First-principles data

| Formula | Symmetry | System | Theory | Calculated band-gap energy [eV] |
|---|---|---|---|---|
| Ga2Pt7Sn(100) slab | I4/mmm, No. 139 | 8.1 Å slab | hybrid DFT (HSE06) | 0.00 |